Simulation summary

W3TiSSe7 (space group P3m1, no. 156) by LDA → calculated band gap 0.00 eV
MgZn5O6 (space group P3m1, no. 156), +2% uniaxial strain along [1-100], other dimensions held by HSE06@PBE → calculated band gap 2.74 eV